When VTaC2 in P4/mmm is calculated with optB88-vdW, the calculated bandgap energy is 0.0 eV. We ran SevenNet-0 (machine-learned potential) on TiSiN2O in Cc (+0.5% uniaxial strain along [001]) and found that its lowest zone-centre optic mode frequency (negative when imaginary) is 126.1 cm^-1.